First-principles data

tetragonal Al7NiPt2Ru4 in P4mm, external pressure of 8 GPa by PBEsol → volume 13 A^3/atom
NaLiTaNbO6 in R3 by LDA → volume 11 A^3/atom